Computed values

compound	case	method	remark	result
Ir(111) (clean surface)	W atom (in Cl3W; bonded to 3 Cl, and to 4 Ir of the surface) of the adsorbed product of the step WCl4* → WCl3* + Cl* (earlier: WCl5 dissociates at its bond to Cl), coverage = 0.98/nm2	r²SCAN on r²SCAN+rVV10 geometries	the product may have lower forms	ground-state Bader charge of W 1.63 e; Bader charge of W with the core hole (hole charge included) 1.17 e; adsorbate Bader electron gain in the core-hole state (overstates charge transfer) 1.30
W(110) (clean surface)	surface W atom (bonded to 10 W, and to F of the adsorbate; level with the adsorbate-free surface's top heavy atom; one of 2 alike) beside reacted CF2 (split into CF (on W) and F (on W)), coverage = 0.88/nm2	r²SCAN on r²SCAN+rVV10 geometries	other products may be lower	ground-state Bader charge of W 0.21 e; Bader charge of W with the core hole (hole charge included) -0.35 e